Simulation summary

1. Cs₂TlBiSb₂ (space group Cm): r2SCAN+rVV10 density 6.35 g/cm³, energy above competing phases -4 meV/atom, cohesive energy 2.44 eV/atom
2. Na₃Cu₂FeO₆ (space group C2/m): r2SCAN+U density 4.70 g/cm³, energy above competing phases 33 meV/atom
3. Cr₃TiO₆ (space group P1), gap: HSE06, wavelength: 589, thickness: 500: r2SCAN+U computed Kane energy of the transition across the least direct gap 0.05 eV
4. hexagonal InGaO₃: r²SCAN bulk modulus 198 GPa
5. Cd₂AlPN₄ (space group I-42m): r2SCANh energy of formation -0.48 eV/atom
6. La2RhIr3Si4 (space group Ibam): r²SCAN density 10.07 g/cm³, energy above competing phases 1 meV/atom, cohesive energy 6.46 eV/atom, states at Fermi level 0.36 per eV per atom
7. CaNi3P2 (space group P-3m1): r²SCAN net moment 0.00 μB/atom
8. TaOIBr (space group C2/m): HSE06 computed least direct gap 2.10 eV
9. Cs4Rb3Fe2F11 (space group I4/mmm), bands: r2scan: constrained RPA (on r2SCAN's bands without spin) repulsion U in the frontier d bands by constrained RPA 8.0 eV, Hund's coupling J in the frontier d bands by constrained RPA 0.63 eV, ratio U/W of the frontier d bands by constrained RPA 2.30
10. RaCeF₆ (space group R-3m): r²SCAN energy of formation -4.02 eV/atom
11. BaB₂C₄ (space group Ama2): HSE06 computed band gap 0.00 eV
12. InHf₂NbO₈ (space group P2): r2SCANh computed band gap 4.52 eV